Formula & Space group & Case & Functional & Remark & ΔE$_{B}$(Cl 2p) relative to Cl_O (q = +1) [eV] \\
\hline
alpha-Al2O3 & R-3c & Cl on O's site next to a vacancy of Al, charge -2, atom: Cl with 3 Al at 2.17 to 2.31 Å and 7 O at 2.69 to 2.78 Å, part of the defect & HSE06 ΔSCF on r2SCAN geometries & such values missed their lab check, which had only other elements & -2.53 \\